Compound	Symmetry	System	Method	Remark	Result	measured
silicon atom replacing sulfur in a free-standing 1T-HfS<sub>2</sub> monolayer	-	-	r2SCAN+rVV10	such values missed their lab check	(+2/0) CTL above the VBM 1.13 eV; (+2/0) CTL below the CBM 0.49 eV; Fermi-level position of the +2/0 charge-state transition, with the vacuum level as zero -5.57 eV	-
zinc-blende indium(III) antimonide	-	Ta dopant on an In site	HSE06	an unsure finite-size correction; spin-orbit coupling matters here, and is left out; less sure for a partly filled d or f shell; this method missed its lab check	(+1/0) CTL above the VBM 0.14 eV; (+1/0) CTL below the CBM 0.22 eV	-
polar orthorhombic zirconium dioxide	-	Sn dopant on a Zr site	G₀W₀@r2SCAN + r2SCAN relaxation energies	the host's gap may be too narrow; the carriers probably lie mostly on the host's atoms; not converged with the cell's size; not checked against measurements	(0/−2) CTL above the VBM 4.42 eV	-
alpha-molybdenum ditelluride	-	interstitial B atom	G₀W₀@r2SCAN + r2SCAN+rVV10 relaxation energies	a lower state may be missing; a charge may not be stable; not converged with the cell's size; not checked against measurements	(+1/0) CTL above the VBM 0.60 eV; (0/−1) CTL above the VBM 0.74 eV	-
cubic yttria	Ia-3	Mn dopant on an Y site, lowest formation energy configuration for each q	HSE06	not checked against measurements	(+1/0) CTL above the VBM 1.96 eV; pressure coefficient of ε(+1/0) − E<sub>V</sub> 44 meV/GPa; shift per unit pressure of the (+1/0) trap depth measured from the conduction band edge, E<sub>C</sub> − E<sub>T</sub> -15 meV/GPa	-
beta-Ga2O3	C2/m	C on Ga's site, on the 4i site with 4 O neighbours at a mean 1.85 Å	r2SCAN with HSE06 band edges + a hydrogenic model with r2SCAN's band mass	the host's gap may be too narrow; this method missed its lab check	(+1/0) CTL above the VBM 4.17 eV; (+1/0) CTL below the CBM 0.03 eV	-
4H-silicon carbide	P6<sub>3</sub>mc	Li dopant on a C site, at the 2a Wyckoff position with 4 Si nearest neighbours, average distance 1.89 Å	DD-RSH-CAM	a charge may not be stable	(0/−1) CTL above the VBM 2.32 eV; (0/−1) CTL below the CBM 1.01 eV	-
intralayer Fe interstitial in free-standing monolayer 2H-MoSe<sub>2</sub>	-	-	r2SCAN+rVV10 + SOC	the same atoms are lower as another defect; such values missed their lab check	(+1/0) CTL above the VBM 0.67 eV; (+1/0) CTL below the CBM 0.80 eV; Fermi-level position of the +1/0 charge-state transition, with the vacuum level as zero -4.81 eV; (0/−1) CTL above the VBM 1.20 eV; (0/−1) CTL below the CBM 0.26 eV; Fermi-level position of the 0/-1 charge-state transition, with the vacuum level as zero -4.28 eV	-
ceria (CeO2)	Fm-3m	interstitial As	r2SCAN with HSE06 band edges + a polaron self-interaction correction	a lower state may be missing; r2SCAN misplaces the host's 4f levels; the host's gap may be too narrow	(+3/+2) CTL above the VBM 2.88 eV; (+3/+2) CTL below the CBM 0.75 eV	-
an adatom of In on free-standing monolayer InSe	-	-	dielectric-dependent range-separated hybrid r2SCAN	depends on the cell's size; such values missed their lab check	(0/−1) CTL above the VBM 2.86 eV; (0/−1) CTL below the CBM 0.32 eV; Fermi-level position of the 0/-1 charge-state transition, with the vacuum level as zero -4.08 eV	-
alpha-aluminum oxide	R-3c	interstitial Fe atom	HSE06	a lower state may be missing; less sure for a partly filled d or f shell; the host's gap may be too narrow; this method missed its lab check	(+3/+2) CTL above the VBM 1.93 eV; (+3/+2) CTL below the CBM 6.18 eV; (+2/+1) CTL above the VBM 4.62 eV; (+2/+1) CTL below the CBM 3.49 eV; (+1/0) CTL above the VBM 6.72 eV; (+1/0) CTL below the CBM 1.39 eV	-
zinc-blende gallium(III) phosphide	-	O dopant on a P site, M<sub>tot</sub> = 1 μ_B at q = 0, M<sub>tot</sub> = 0 μ_B at q = -1	r2SCAN	this method missed its lab check	(0/−1) CTL above the VBM 1.21 eV; (0/−1) CTL below the CBM 0.64 eV	-
Sn_S substitutional impurity in free-standing monolayer SnS with a puckered honeycomb lattice	-	-	rev-vdW-DF2	the same atoms are lower as another defect; an unsure charge correction; such values missed their lab check	(+2/+1) CTL above the VBM 0.30 eV; (+2/+1) CTL below the CBM 1.21 eV; Fermi-level position of the +2/+1 charge-state transition, with the vacuum level as zero -4.49 eV	-
N on O's site in amorphous In-Ga-Zn oxide (In:Ga:Zn = 5:1:3)	-	at an O site originally bonded to Zn at 2.06 Å, In at 2.09 Å, In at 2.12 Å, In at 2.46 Å	r2SCAN	a learned potential made the glass; not checked against measurements, and a related check on crystals missed; one site in one model	(+1/−1) CTL above the VBM 0.57 eV	-
wurtzite aluminum nitride	P6<sub>3</sub>mc	interstitial Ni atom	r2SCAN with HSE06 band edges	a lower state may be missing; less sure for a partly filled d or f shell; an unsure finite-size correction; the host's gap may be too narrow	(+2/+1) CTL above the VBM 2.02 eV; (+2/+1) CTL below the CBM 3.58 eV	-
2H-tungsten diselenide	-	Sb dopant on a Se site	DD-RSH-CAM	may be too deep; this method missed its lab check	(0/−1) CTL above the VBM 0.17 eV; (0/−1) CTL below the CBM 1.33 eV	-
zinc-blende InAs	F-43m	Sr on In's site	DD-RSH-CAM	spin-orbit coupling matters here, and is left out; this method missed its lab check	(0/−1) CTL above the VBM 0.29 eV; (0/−1) CTL below the CBM 0.24 eV	-
α-stannous oxide	-	La dopant on a Sn site	HSE06 + a hydrogenic model with r2SCAN's band mass	an unsure finite-size correction; less sure for a partly filled d or f shell; this method missed its lab check	(+1/0) CTL above the VBM 0.33 eV; (+1/0) CTL below the CBM 0.01 eV	-
wurtzite gallium(III) nitride	P6<sub>3</sub>mc	N vacancy, M<sub>tot</sub> = 0 μ_B at q = +3, M<sub>tot</sub> = 1 μ_B at q = +2	HSE06	one charge is never the lowest (negative U)	(+3/+2) CTL above the VBM 0.49 eV; (+3/+2) CTL below the CBM 2.72 eV	-
c-boron nitride	-	Mo dopant on a B site	HSE06	less sure for a partly filled d or f shell; the host's gap may be too narrow	(+2/+1) CTL above the VBM 0.53 eV; (+2/+1) CTL below the CBM 5.26 eV; (+1/0) CTL above the VBM 3.71 eV; (+1/0) CTL below the CBM 2.08 eV; (0/−1) CTL above the VBM 5.33 eV; (0/−1) CTL below the CBM 0.46 eV	-
cubic indium(III) phosphide	F-43m	B dopant on a P site	r2SCAN+rVV10 with HSE06 band edges	-	(−1/−2) CTL above the VBM 0.67 eV; (−1/−2) CTL below the CBM 0.74 eV	-
tetragonal magnesium fluoride	-	Sc dopant on a Mg site	HSE06	less sure for a partly filled d or f shell; the host's gap may be too narrow; this method missed its lab check	(+1/0) CTL above the VBM 7.72 eV; (+1/0) CTL below the CBM 1.75 eV	-
β-silicon nitride	P6<sub>3</sub>/m	Ge dopant on a N site, N sublattice position coordinated by 3 Si atoms, mean separation 1.74 Å, total spin magnetization 1 μB (charge state -2), 0 μB (charge state -3)	HISS	it has rearranged away from the named sites; one charge is never the lowest (negative U); this method missed its lab check	(−2/−3) CTL above the VBM 5.80 eV; (−2/−3) CTL below the CBM 0.83 eV	-
germanium-I	-	substitutional Se atom, M<sub>tot</sub> = 0 μ_B at q = +2, M<sub>tot</sub> = 1 μ_B at q = +1	HSE06	-	(+2/+1) CTL above the VBM 0.30 eV; (+2/+1) CTL below the CBM 0.49 eV	Ge (Fd-3m): defect level above the valence band = 0.22 eV (single crystal, for Se, double donor, singly ionised Se+ level, Fermi level spectroscopy), defect level below the conduction band = 512 meV, or 0.512 eV (for Se, double donor, singly ionised state D+ (+/++), substitutional)
cubic indium(III) oxide	-	Zr dopant on an In site, Wyckoff position 24d, coordinated by 6 O at an average distance of 2.19 Å	HSE06 + a hydrogenic model with r2SCAN's band mass	less sure for a partly filled d or f shell; the host's gap may be too narrow; this method missed its lab check	(+1/0) CTL above the VBM 2.58 eV; (+1/0) CTL below the CBM 0.03 eV	-
hydrogen atom replacing sulfur in a free-standing 1T-ZrS<sub>2</sub> monolayer	-	-	rev-vdW-DF2	a shallow level, mostly set by the cell's size; depends on the cell's size; such values missed their lab check	(+1/0) CTL above the VBM 0.95 eV; (+1/0) CTL below the CBM 0.19 eV; Fermi-level position of the +1/0 charge-state transition, with the vacuum level as zero -5.65 eV	-
carbon	Fd-3m	substitutional Au atom, lowest formation energy configuration for each q	r2SCAN	the spin is unsure	(0/−1) CTL above the VBM 3.02 eV; pressure coefficient of ε(0/-1) − E<sub>V</sub> 4 meV/GPa; shift per unit pressure of the (0/-1) trap depth measured from the conduction band edge, E<sub>C</sub> − E<sub>T</sub> 2 meV/GPa	-
added Y atom in a-Si<sub>3</sub>N<sub>4</sub>	-	averaged over the lowest-energy site in each cell	r2SCAN	not checked against measurements; a learned potential made the glass; the guest binds to a flaw of the glass in some cells; an electronic state is unsure; charge or spin leaves the guest in some cells	(+1/0) CTL above the VBM 2.27 eV	-
free-standing GaS monolayer with an S adatom	-	-	r2SCAN+rVV10	the same atoms are lower as another defect; such values missed their lab check	(−1/−2) CTL above the VBM 3.40 eV; (−1/−2) CTL below the CBM -0.59 eV; Fermi-level position of the -1/-2 charge-state transition, with the vacuum level as zero -3.10 eV	-
diamond cubic Si	Fd-3m	interstitial Al	DD-RSH-CAM + a hydrogenic model with r2SCAN's band mass	a lower state may be missing; this method missed its lab check	(+1/0) CTL above the VBM 1.06 eV; (+1/0) CTL below the CBM 0.03 eV	Si (Fd-3m): defect level above the valence band = 0.17 eV (for Al, donor, interstitial, after irradiation)
beta-molybdenum disilicide	-	interstitial O atom	r2SCAN with HSE06 band edges	an unsure finite-size correction; a lower state may be missing; a charge may not be stable; this method missed its lab check	(0/−2) CTL above the VBM 0.46 eV; (0/−2) CTL below the CBM 0.08 eV	-
oxygen interstitial (O_i) in a-In-Ga-Zn-O with In:Ga:Zn = 10:1:1	-	where at net charge 0 the defect is a peroxide dumbbell, its two O ends bound to In at 2.18/2.26 Å and 2.16/2.22 Å respectively	r2SCAN	a learned potential made the glass; not checked against measurements, and a related check on crystals missed; one site in one model	(0/−2) CTL above the VBM 0.60 eV	-